First-principles data

r2SCAN+rVV10 predicts that the reaction [C4H9S]* + Ta(NtBu)(NMe2)3 → NMe2* + [C4H9S]Ta(NtBu)(NMe2)2 (Ta(NtBu)(NMe2)3 = (tert-butylimido)tris(dimethylamido)tantalum) at a full inhibitor layer of butanethiol (bound by BuSH → C4H9S* + ½ H2; 6.1 per nm²) on clean (110) facet of W (1.48 nm² surface unit cell) (remark: not checked against measurements; an inhibitor lifts off the surface, over an unknown barrier; from a constrained structure, not a true saddle) has a transition-state energy (relative to the separated reactants) of 8.93 eV and an activation barrier (from the adsorbed state) of 9.53 eV.
transition-state theory on r2SCAN+rVV10 gives the reaction C8H11O3Si* + H2O → C8H12O3Si + OH* at a full inhibitor layer of trimethoxy(phenyl)silane (bound by SiPh(OMe)3 + H* → SiC8H11O2* + CH4O; 2.5 per nm²) on amorphous HfO2 with 6.7 OH per nm² (1.19 nm² cell, gas at 10 Pa) (remark: this method missed its lab check on layers' densities and losses; a higher saddle may lie on the way; an unconfirmed saddle; one patch of a glass that a learned potential made; with estimated vibrations) a Arrhenius activation energy of the reaction from the adsorbed state (250 °C) of 1.08 eV, a log10 of the prefactor of the reaction from the adsorbed state in s⁻¹ (250 °C) of 15.3, a log10 of the rate constant of the reaction from the adsorbed state in s⁻¹ (250 °C) of 4.8 and a log10 of the reaction probability per collision (250 °C) of -7.1.
transition-state theory on rev-vdW-DF2//r2SCAN+rVV10 gives the reaction [C6H6N]* + Ru(chd)(CO)3 → [C6H6N]Ru(chd)(CO)2* + CO (Ru(chd)(CO)3 = tricarbonyl(1,3-cyclohexadiene)ruthenium) at a full inhibitor layer of aniline (bound by aniline → C6H6N* + ½ H2; 4.5 per nm²) on clean (100)-oriented TiN surface (in-plane cell area 1.78 nm², pressure of the gas 10 Pa) (remark: not checked against measurements; from a constrained structure, not a true saddle; the final products' energy is unknown; with estimated vibrations) a log10 of the net rate per site in s⁻¹, ignoring competing reactions (150 °C) of -58.2, a log10 of the net rate per site in s⁻¹, ignoring competing reactions (250 °C) of -47.7 and a log10 of the net rate per site in s⁻¹, ignoring competing reactions (350 °C) of -40.4.
transition-state theory on HSE06-D3(BJ)//r2SCAN+rVV10 predicts that HfCl4 adsorbed on a full inhibitor layer of benzoic acid (bound by PhCOOH + OH* → C7H5O2* + H2O; 3.4 per nm²), less one molecule per cell, on a-SiO2 (4.1 OH/nm²) (1.45 nm² surface unit cell) (remark: not checked against measurements; one patch of a glass that a learned potential made; the slab has a lower form; with estimated vibrations) has a Arrhenius activation energy of molecular desorption (250 °C) of 1.59 eV, a log10 of the rate constant of molecular desorption in s⁻¹ (150 °C) of -0.7, a log10 of the rate constant of molecular desorption in s⁻¹ (250 °C) of 3.0 and a log10 of the rate constant of molecular desorption in s⁻¹ (350 °C) of 5.4.
r2SCAN+rVV10 gives Co(CO)3(NO) adsorbed on a full inhibitor layer of (dimethylamino)trimethylsilane (bound by SiMe3(NMe2) → SiC5H14N* + ½ H2; 1.9 per nm²), less one molecule per cell, on bare Ru(0001) (1.57 nm² cell) a shortest distance from the molecule's N to the surface's Ru of 1.93 Å, a shortest distance from the molecule's C to the surface's Ru of 1.93 Å, a height of the precursor's Co above the undisturbed layer's top heavy atom of -2.5 Å and a net Bader charge of the adsorbed molecule of -1.11 e.
transition-state theory on r2SCAN+rVV10 predicts that dimethylbis(methylcyclopentadienyl)hafnium adsorbed on a full inhibitor layer of butanethiol (bound by BuSH → C4H9S* + ½ H2; 6.1 per nm²), less one molecule per cell, on clean (111) facet of Cu (in-plane cell area 1.48 nm², pressure of the gas 10 Pa) (remark: not checked against measurements; with estimated vibrations) has a log10 of the equilibrium fractional coverage by the intact molecule, ignoring reactions (250 °C) of -9.0.